Computed values

We ran rev-vdW-DF2//r2SCAN+rVV10 on the reaction O-H* + O-Ta(NMe2)4* → (O)2Ta(NMe2)3* + HNMe2 (later ligand exchange; following O-H* + Ta(NMe2)5 → O-Ta(NMe2)4* + HNMe2; the grafted Ta is bonded to one O of the surface) on amorphous SiO₂ with a surface OH concentration of 4.1 per nm² (periodic surface cell, 1.45 nm²) (remark: r2SCAN+rVV10 missed its lab check on barriers; one patch of a glass that a learned potential made; the saddle may be that of another motion) and found that its activation barrier is 0.30 eV, its reverse barrier height with respect to the products in their adsorbed state is 0.93 eV and its overall barrier height, largest energy difference between any state and a later, higher one, counting desorption is 0.76 eV.